DFT results

| Formula | System | Functional | Lowest optical-branch frequency at the BZ center (negative for an imaginary mode) [cm^-1] | Relative permittivity εr (electronic contribution, averaged over directions) | Zero-frequency electronic refractive index (directional average) |
|---|---|---|---|---|---|
| cubic AlCs3F6 | uniaxial [110] strain of -1% | GGA-PBEsol | -49.08 | 2.334 | 1.528 |